pristine W(110), acetone adsorbed, 1.13 nm² of surface per supercell
functional: r²SCAN+rVV10
remark: the adsorbed molecule has a nearly broken bond
shortest adsorbate–surface C–W distance (C of the adsorbate, W of the surface): 2.18 Å
shortest adsorbate–surface O–W distance (O of the adsorbate, W of the surface): 2.12 Å
maximum relative elongation of the molecule's C–O bonds on adsorption: 24 %
net Bader charge on the adsorbed molecule: -0.99 e